Simulation summary

* LaNiZn in C2/m: r2SCAN magnitude of e²qQ/h at the Ni site 24.1 MHz, Ni NQR frequency ν_NQR (highest line) 12.6 MHz, zz component of the Zn electric-field-gradient tensor in its principal axis system 3.94 ×10²¹ V/m², quadrupole asymmetry parameter for zinc 0.39, magnitude of e²qQ/h at the Zn site 11.6 MHz, Zn NQR frequency ν_NQR (highest line) 3.39 MHz
* ZrBr₂Cl₂ in P2/c: r2SCAN+rVV10 magnitude of e²qQ/h at the Br site 67.6 MHz, Br NQR frequency ν_NQR (highest line) 35.7 MHz, zz component of the Cl electric-field-gradient tensor in its principal axis system -6.73 ×10²¹ V/m², quadrupole asymmetry parameter for chlorine 0.54, magnitude of e²qQ/h at the Cl site 13.3 MHz, Cl NQR frequency ν_NQR (highest line) 6.96 MHz
* Cr₂Ni₆Pd in C2/m: r2SCAN magnitude of e²qQ/h at the Pd site 101 MHz, Pd NQR frequency ν_NQR (highest line) 30.0 MHz
* Sr₂InSbO₆ in P2₁/c: r2SCAN magnitude of e²qQ/h at the In site 16.2 MHz, In NQR frequency ν_NQR (highest line) 2.69 MHz, zz component of the Sb electric-field-gradient tensor in its principal axis system 0.73 ×10²¹ V/m², quadrupole asymmetry parameter for antimony 0.31, magnitude of e²qQ/h at the Sb site 9.64 MHz, Sb NQR frequency ν_NQR (highest line) 2.84 MHz
* SrCu4Si2 in I4/mcm: r2SCAN magnitude of e²qQ/h at the Cu site 13.1 MHz, Cu NQR frequency ν_NQR (highest line) 6.55 MHz, zz component of the Si electric-field-gradient tensor in its principal axis system -2.58 ×10²¹ V/m², quadrupole asymmetry parameter for silicon 0.77
* MgCo2P in Pnma: r2SCAN magnitude of e²qQ/h at the Co site 61.8 MHz, Co NQR frequency ν_NQR (highest line) 13.0 MHz, zz component of the P electric-field-gradient tensor in its principal axis system -1.61 ×10²¹ V/m², quadrupole asymmetry parameter for phosphorus 0.94
* LaMgSb₃ in Pbcm: r2SCAN+rVV10 magnitude of e²qQ/h at the Mg site 1.76 MHz, Mg NQR frequency ν_NQR (highest line) 0.479 MHz
* CaNi₂Sn₂ in C2/m: r2SCAN magnitude of e²qQ/h at the Ni site 7.99 MHz, Ni NQR frequency ν_NQR (highest line) 4.13 MHz, zz component of the Sn electric-field-gradient tensor in its principal axis system 17.9 ×10²¹ V/m², quadrupole asymmetry parameter for tin 0.56
* NbIBr3 in Immm: r2SCAN+rVV10 magnitude of e²qQ/h at the I site 698 MHz, I NQR frequency ν_NQR (highest line) 205 MHz
* Ba₄InReO₈ in Cmmm: r2SCAN magnitude of e²qQ/h at the Re site 1243 MHz, Re NQR frequency ν_NQR (highest line) 362 MHz
* ZrNi₂Si₂ in I4/mmm: r2SCAN magnitude of e²qQ/h at the Ni site 1.72 MHz, Ni NQR frequency ν_NQR (highest line) 0.860 MHz, zz component of the Si electric-field-gradient tensor in its principal axis system 1.18 ×10²¹ V/m², quadrupole asymmetry parameter for silicon 0.00
* BaCaCuS₃ in C2/m: r2SCAN magnitude of e²qQ/h at the Cu site 34.6 MHz, Cu NQR frequency ν_NQR (highest line) 19.3 MHz
* Cu₃InTiTe₄ in P2₁/m: r2SCAN+rVV10 magnitude of e²qQ/h at the Ti site 3.15 MHz, Ti NQR frequency ν_NQR (highest line) 0.657 MHz
* Y2Te2S in Ibam: r2SCAN+rVV10 magnitude of e²qQ/h at the S site 5.75 MHz, S NQR frequency ν_NQR (highest line) 2.97 MHz
* MgMn₂AlGe₂ in P4mm: r2SCAN magnitude of e²qQ/h at the Mn site 5.61 MHz, Mn NQR frequency ν_NQR (highest line) 1.60 MHz, zz component of the Al electric-field-gradient tensor in its principal axis system -2.17 ×10²¹ V/m², quadrupole asymmetry parameter for aluminum 0.00, magnitude of e²qQ/h at the Al site 7.68 MHz, Al NQR frequency ν_NQR (highest line) 2.31 MHz
* Cr2Pt5Al in Pbam: r2SCAN magnitude of e²qQ/h at the Al site 4.89 MHz, Al NQR frequency ν_NQR (highest line) 1.46 MHz
* TlScVCl₆ in P-31c: r2SCAN+U+rVV10 magnitude of e²qQ/h at the Cl site 12.3 MHz, Cl NQR frequency ν_NQR (highest line) 6.15 MHz
* CdI2-type VI2 in P-3m1: r2SCAN+U+rVV10 magnitude of e²qQ/h at the I site 109 MHz, I NQR frequency ν_NQR (highest line) 32.6 MHz
* HfZrMoZn in P4mm: r2SCAN magnitude of e²qQ/h at the Zr site 13.0 MHz, Zr NQR frequency ν_NQR (highest line) 3.90 MHz, zz component of the Mo electric-field-gradient tensor in its principal axis system 9.07 ×10²¹ V/m², quadrupole asymmetry parameter for molybdenum 0.00, magnitude of e²qQ/h at the Mo site 4.83 MHz, Mo NQR frequency ν_NQR (highest line) 1.45 MHz
* Na2NiVF7 in Imma: r2SCAN+U magnitude of e²qQ/h at the V site 10.3 MHz, V NQR frequency ν_NQR (highest line) 2.10 MHz
* BaAu₃Ga₂ in Cmcm: r2SCAN magnitude of e²qQ/h at the Ga site 20.1 MHz, Ga NQR frequency ν_NQR (highest line) 10.1 MHz
* Sr₂NiCu₃Sn₄ in P-4m2: r2SCAN magnitude of e²qQ/h at the Ni site 0.649 MHz, Ni NQR frequency ν_NQR (highest line) 0.325 MHz
* Cs₂CaZnBi₂ in Ibam: r2SCAN+rVV10 magnitude of e²qQ/h at the Ca site 2.54 MHz, Ca NQR frequency ν_NQR (highest line) 0.537 MHz, zz component of the Zn electric-field-gradient tensor in its principal axis system -1.21 ×10²¹ V/m², quadrupole asymmetry parameter for zinc 0.27, magnitude of e²qQ/h at the Zn site 3.58 MHz, Zn NQR frequency ν_NQR (highest line) 1.06 MHz
* KPaVO₄ in Imma: r2SCAN+U magnitude of e²qQ/h at the V site 1.65 MHz, V NQR frequency ν_NQR (highest line) 0.344 MHz